Computed values

W7S30 (P1), (001) surface by HSE06, as a correction to r2SCAN+rVV10 -> E_vac − E_VBM (HSE06) 5.85 eV, HSE06 electron affinity 3.46 eV
Hg2 Ni2 Pt3 (No. 65) by r²SCAN -> calculated density 16.53 g/cc, energy relative to the most stable decomposition products 114 meV per atom, atomisation energy per atom 3.92 eV/atom, DOS at the Fermi level 0.72 per eV per atom
alpha-europium(II) metaborate by r²SCAN -> modulus of elasticity in shear 38 GPa, Young's modulus (Y) 98 GPa
Cu2 Ge1 Hg1 Se2 Te2 (No. 5) by r2SCAN+rVV10 -> volume 25 A^3/atom
ordered BeGeSb0.5As1.5 (No. 5), interstitial H (H_i) by r2SCAN, against HSE06's band edges -> donor transition level below the conduction band minimum 0.38 eV, acceptor energy level EA measured from the top of the valence band 0.55 eV, deepest defect energy level (above the VBM or below the CBM, whichever is closer) 0.38 eV, ΔE_form(H_i, q = +1) at the VBM 1.63 eV
Mg1 O6 Pm1 Si1 Sm1 (No. 4) by r²SCAN (remark: 4f moments left out) -> net magnetization 0.0 μB/atom
TiSe3 (titanium triselenide) (No. 11) by HSE -> calculated smallest valence-to-conduction band separation at the same k-point 0.71 eV
ordered Sr0.5Ca0.5O2H (No. 12) by r²SCAN -> net magnetization 0.0 μB/atom
BiNb7Mo4O32 (P1), (010) surface by r²SCAN -> γ_surf 0.7 J m⁻²
MgH2 (magnesium hydride) (No. 164) by r²SCAN -> modulus of elasticity in shear 13 GPa, Young's modulus (Y) 33 GPa
O14 Sm1 Ti4 Y3 (No. 166) by r2SCANh (remark: 4f levels left out) -> calculated smallest valence-to-conduction band separation at the same k-point 4.21 eV
WO3 (tungsten trioxide) (No. 184) by r²SCAN -> calculated VBM–CBM gap 2.1 eV [measured: WO3 (P21/c): band gap = 2.7 eV (indirect)]
β-silicon nitride by HSE -> calculated VBM–CBM gap 5.8 eV [measured: Si3N4 (amorphous): band gap = 5.0 eV (298 K)]
Li1 O6 Sb1 Te1 (No. 163) by r²SCAN -> calculated VBM–CBM gap 3.2 eV
B7 Be1 La2 (No. 62), (101)-oriented surface by r2SCAN+rVV10 -> γ_surf 2.1 J m⁻²
Co1 K16 Mo7 O32 (No. 6) by r2SCAN+U (remark: the magnetic order is undecided) -> maximum local magnetic moment 0.58 Bohr magnetons, μ_0M_s 0.01 T, E(lowest non-FM order) − E(FM) 0.0 meV per magnetic atom
Mg3 O8 Pd1 Zn3 (No. 166) by HSE -> calculated smallest valence-to-conduction band separation at the same k-point 3.96 eV, calculated electronic band gap Eg with SOC included 3.44 eV
Ba1 Ca2 Cs1 Sb2 (No. 129) by r2SCAN+rVV10 -> modulus of elasticity in shear 12 GPa, Young's modulus (Y) 29 GPa
Al1 K1 Te2 (No. 15) by r2SCAN+rVV10 -> calculated density 3.80 g/cc, energy relative to the most stable decomposition products 10 meV per atom, atomisation energy per atom 3.36 eV/atom
As4 Ga1 In3 Te3 Zn3 (No. 146) by r2SCAN+rVV10 -> volume 27 A^3/atom
Br10 Hg3 Ti5 (No. 8) by rev-vdW-DF2 -> ΔEf -0.9 eV/atom
Cu4 O8 Y1 (No. 2), (100)-oriented surface by r²SCAN -> electron work function 7.0 eV
SrCo7F16 (Fm-3m) by r2SCAN+U (remark: the magnetic order is undecided) -> maximum local magnetic moment 2.71 Bohr magnetons, μ_0M_s 0.13 T, E(lowest non-FM order) − E(FM) -10 meV per magnetic atom
ordered Cd0.5Zn0.5SnO3 (No. 2) by r²SCAN -> energy relative to the most stable decomposition products 28 meV per atom
Al4 N3 Ti6 (No. 166) by r²SCAN -> bulk modulus 157 GPa
RbW2O6 (Pmma), (201) surface by r²SCAN -> γ_surf 0.8 J m⁻²
C18 Ge1 Si17 (No. 6) by HSE06+D3 -> ΔEf -0.3 eV/atom
Al2 Ca3 P4 (No. 15), Si replacing P (Si_P) by r2SCAN, against HSE06's band edges -> acceptor energy level EA measured from the top of the valence band 0.50 eV, deepest defect energy level (above the VBM or below the CBM, whichever is closer) 0.50 eV, peak position of the acceptor luminescence band 1.08 eV, classical carrier capture barrier ΔEb 0.83 eV
B1 Ga1 Sc1 (No. 187) by r²SCAN -> net magnetization 0.0 μB/atom
ordered Ge0.0625Si0.9375C (No. 156), B replacing C (B_C) by the study of a defect (r2SCAN+rVV10, against HSE06's band edges, with one trapped carrier's self-interaction removed) -> defect formation energy at mid-gap under the most favorable growth conditions 1.87 eV
Ta3 Te2 (No. 139) by r2SCAN+rVV10 -> modulus of elasticity in shear 33 GPa, Young's modulus (Y) 86 GPa
Fe1 Ru1 Si1 Ti1 (No. 216) by the study of doping limits (r2SCAN, against HSE06's band edges) -> p-type pinning energy relative to the VBM -0.54 eV, n-type Fermi-level limit below EC 0.64 eV